Computed values

formula & symmetry & system & method & remark & result \\
\hline
Ga3Pt2Ge & Pn-3m, no. 224 & - & DFT-r2SCAN & - & total magnetic moment per atom 0.0 μB per atom \\
Ba7Sr6Hg(O2)14 & P-1 & (032) surface & DFT-r2SCAN & - & E_vac − E_VBM 4.5 eV \\
Ni2Y3Si3 & Cmcm, no. 63 & - & DFT-r2SCAN & - & enthalpy of formation -0.9 eV per atom \\
Hf3ScCsSe8(0001) surface & P-3m1, no. 164 & - & r2SCAN+rVV10 & may be polar & surface energy per unit area 0.3 J m⁻² \\
NaLi2In4Rh5F30 & P-3 & (0001) surface & DFT-r2SCAN & - & surface energy per unit area 0.4 J m⁻² \\
GdLiGeSiN4 & I-4, no. 82 & - & DFT-HSE06 & the magnetic order is undecided & largest atomic magnetic moment 6.90 μ_B; magnetisation μ_0M 0.00 T; E(lowest non-FM order) − E(FM) 0.0 meV per magnetic atom \\
ThSc7N8(001) surface & P4/mmm, no. 123 & - & DFT-r2SCAN & - & surface energy per unit area 1.1 J m⁻² \\
LaIr2Si2 & I4/mmm & (104) surface & DFT-r2SCAN & - & surface energy per unit area 1.6 J m⁻² \\
ZnSnF6 (zinc hexafluorostannate) & Fm-3m, no. 225 & - & DFT-HSE06 & - & calculated E_g^dir 6.04 eV; calculated E_gap with SO coupling 6.04 eV \\
Sr2CdP2O8 & R-3m, no. 166 & - & DFT-r2SCAN & - & density 4.97 g cm⁻³; cohesive energy 5.38 eV per atom \\
Ba24InSb7(BO3)8 & P-3m1 & - & DFT-r2SCAN & - & bulk modulus B 47 GPa \\
HfScSi2 & Amm2, no. 38 & - & DFT-r2SCAN & - & V/N 17 A^3/atom \\